compound  case  method  remark  transition-state energy relative to the neutral passivated site and a hole at the Si valence-band maximum [eV]  final-state total energy relative to the neutral passivated site plus a hole at the Si valence-band top [eV]
model 2 of the SiO2/Si(001) interface  Si dangling bond (backed by three Si, a model of the Pb1 centre) near the interface, 1.1 Å into the Si from interface 2, total charge +1, reaction: Si-H → H in one of that atom's back bonds  HISS  one path at one site in one model; the same calculation in HSE06 missed its lab check  1.82  1.34